Simulation summary

Calculations on the (100) surface of CaTaNO2 (space group I4/mcm) (slab thickness = 5.4 Å) with r²SCAN+D3(BJ) yield an ionization energy of 5.27 eV.